Calculated properties

Task: estimate the HLE17 result for the (010) surface of monoclinic KCl₂ (potassium chloride) (C2/m, monoclinic) (8.7 Å film).
Answer: ionization potential (IP) 7.4 eV

Q: What does DFT (PBEsol) give for the (101̄0) surface of rhombohedral MgPb₃S₄ (magnesium lead sulfide) (R3̄m, rhombohedral) (5.8 Å film)?
A: The ionization potential (IP) is 4.7 eV.

Q: What does PBEsol+D3(BJ) give for the rhombohedral ordered Ga₀.₇₅Al₀.₂₅P₀.₇₅Sb₀.₂₅ (112̄0) surface (R3m, rhombohedral) (7.9 Å film)?
A: The ionization potential (IP) is 5.0 eV.

Task: estimate the r2SCAN meta-GGA result for the (100) surface of tetragonal Mg₂AgAlSe₄ (magnesium silver aluminum selenide) (I4̄2m, tetragonal) (5.9 Å film).
Answer: ionization potential (IP) 6.0 eV

Task: estimate the HISS result for the scheelite LuNbO₄ (001) surface (8.1 Å film).
Answer: ionization potential (IP) 9.1 eV

Q: What does DFT (PBEsol) give for a sheet of WMoTe4?
A: The ionization potential (IP) is 4.8 eV.

Q: What does DFT (PBEsol) give for a neutral bromine vacancy (V_Br) in a sheet of BrHSZr (48-atom cell) (remark: doubtful)?
A: The ionization potential (IP) is 6.0 eV.

Task: estimate the r2SCAN meta-GGA result for the (010) surface of orthorhombic Ca₂MnO₄ (calcium manganese oxide) (Pbam, orthorhombic) (13.9 Å film).
Answer: ionization potential (IP) 4.5 eV